Formula  Space group  Functional  Remark  Highest Γ-point phonon frequency [cm-1]
HgLi2SiS3Se  Cm  PBEsol  without LO-TO splitting  520
ZnCd3Mg2O6  P2/m  SevenNet-l3i5 (machine-learned potential)  without LO-TO splitting  534